First-principles data

1. free-standing (100) slab of monoclinic (P21/c) ZrO2 with 6 cation layers, with 1 H2O taken up on each face per 28 Å² cell: one-shot HSE06 on r²SCAN+rVV10 orbitals and geometries (remark: not checked against measurements) E_rel w.r.t. monoclinic P21/c bulk and H2O(g) at 0 K 202.9 meV per cation
2. a free-standing (110) film of 8 cation layers cut from monoclinic (P21/c) Hf0.5Zr0.5O2, Hf and Zr in alternate planes, with 5 H2O taken up on each face per 38 Å² cell: r²SCAN on r²SCAN+rVV10 geometries (remark: not checked against measurements) E_rel w.r.t. monoclinic P21/c bulk and H2O(g) at 0 K -254.6 meV per cation, bulk energy of the parent phase with respect to monoclinic P21/c bulk 0.3 meV per cation
3. slab model of the orthorhombic Pca21 HfO2 (100) surface (free-standing, 6 cation layers), polar axis c, with 1 H2O taken up on each face per 25 Å² cell: r²SCAN on r²SCAN+rVV10 geometries (remark: not checked against measurements) E_rel w.r.t. monoclinic P21/c bulk and H2O(g) at 0 K 177.3 meV per cation, bulk energy of the parent phase with respect to monoclinic P21/c bulk 61.7 meV per cation